DFT results

* AgSb2AlSe5 (P3m1, #156): DFT-LDA (remark: doubtful: it includes the strain energy of another functional's geometry) formation energy -0.31 eV atom⁻¹
* ZrSi4C3Ge2 (R3m, #160), at 6 GPa: CHGNet 0.3.0 (machine-learned potential) volume 13.5 Å³ per atom
* ZrSiC2 (P3m1, #156), +3% uniaxial strain along [1-100], other dimensions held: HSE06@PBE computed minimum direct band gap 1.450 eV
* orthorhombic perovskite HfCaO3, +1.5% biaxial strain in the (100) plane: DFT-LDA directional harmonic mean hole mass ⟨1/mh*⟩⁻¹ 0.799 m_0, total energy per atom referenced to zero strain 5.167 meV atom⁻¹, mean biaxial stress (tension positive) 4.718 GPa
* HfZrO4 (P-4m2), +2% uniaxial strain along [110]: GW (G0W0 from PBE) computed band-gap energy 5.67 eV
* B2SbAs (P-4m2, #115): PET-OMat-S (machine-learned potential) K0 107 GPa
* NiCo7Ta4 (C2/m, #12): PET-OMat-S (machine-learned potential) volume 12.7 Å³ per atom
* Nb3Mg (Pm-3n, #223), +2% biaxial strain in the (001) plane, other dimensions held: DFT (PBEsol) mean nearest-neighbor separation 2.679 angstrom, minimum distance from Nb to its nearest neighbors 2.574 angstrom, maximum first-shell bond length around niobium 3.273 angstrom
* WBiLiO6 (Imma, #74): DFT-LDA computed minimum direct band gap 1.638 eV
* Ge6Sn2Se7Te (Pm), +1.5% biaxial strain in the (001) plane: DFT (PBEsol) total energy per atom referenced to zero strain 3.158 meV atom⁻¹, mean biaxial stress (tension positive) 1.484 GPa
* ZnAl2O4 spinel (Fd-3m), +2.25% uniaxial strain along [111]: HSE06@PBE computed minimum direct band gap 5.707 eV
* Ta2Si6CGe7 (P3m1, #156): DFT (PBEsol) volume 20.2 Å³ per atom
* BiY3O4Se2 (Amm2, #38), -0.5% biaxial strain in the (010) plane: DFT (PBEsol) total energy per atom referenced to zero strain 0.563 meV atom⁻¹, mean biaxial stress (tension positive) -0.910 GPa
* Bi3Te2Se (P3m1), +1% biaxial strain in the (0001) plane: GFN1-xTB (tight binding) volume 29.6 Å³ per atom
* ZrHfS2Se2 (Pm, #6): PET-OMat-S+D3(BJ) (machine-learned potential) wavenumber of the lowest-lying optical phonon at the Brillouin zone centre (negative if imaginary) 68.41 cm⁻¹
* TiMoN2 (P-6), +3% biaxial strain in the (0001) plane: DFT (PBEsol) DOS within ~0.4 eV of EF 0.195 states/eV per atom, total energy per atom referenced to zero strain 36.01 meV atom⁻¹, mean biaxial stress (tension positive) 18.23 GPa
* ZnSc2SiO6 (P21/c, #14), +2.25% shear strain between [100] and [010]: HSEsol computed minimum direct band gap 6.263 eV
* WTi3O8 (C222), +3% biaxial strain in the (010) plane, other dimensions held: PW91 (remark: doubtful: the average over energy may be far from the value at the Fermi level itself, and can even change the other way) DOS within ~0.4 eV of EF 0.485 states/eV per atom, electron spin polarization in an energy window around EF 48.39 %
* trigonal Se (P3221, #154), -0.5% biaxial strain in the (0001) plane: r2SCAN+rVV10 computed band-gap energy 1.02 eV [measured: unstrained Se (P3121): band gap 1.8 eV (298 K)]
* CoN2 (P-3m1, #164), on the lattice of CoO2: rev-vdW-DF2 mean nearest-neighbor separation 1.891 angstrom, average distance from the N site to its 3 nearest neighbors 1.891 angstrom
* AlN, -2.4% biaxial strain in the (0001) plane: DFT-LDA total energy per atom referenced to zero strain 19.32 meV atom⁻¹, mean biaxial stress (tension positive) -12.51 GPa
* CdMnTe2 (R3m): r2SCAN meta-GGA (remark: not the ground state) largest single-site spin moment (m_max) 4.436 μB
* ordered Sn0.2Si0.8C (P3m1, #156), -3.6% biaxial strain in the (0001) plane, other dimensions held: DFT (PBE) (remark: without LO-TO splitting) maximum zone-center phonon frequency (no LO-TO splitting) 959 cm⁻¹
* VTiHfN3 (P-3m1, #164), P-3m1 order with 33% unlike pairs: DFT (PBEsol) volume 9.7 Å³ per atom